Al4NPAs2 (I-42m, No. 121) by PBEsol → B0 97 GPa
Mg2Sc2Zr, (001) thin film, ~11 Å thick, indexed on the ordered crystal's axes, outermost Mg replaced by Li by r2SCAN → WF 2.74 eV
Ti4CuGaN2 (P-6m2, No. 187), cobalt replacing copper, site fraction 1/4 by optB86b-vdW (remark: doubtful: it includes the strain energy of another functional's geometry) → ΔE_sub 0.01 eV
RbKBrI(110) surface (P4/mmm, No. 123), slab thickness = 13.8 Å by PBEsol → ionization potential 5.79 eV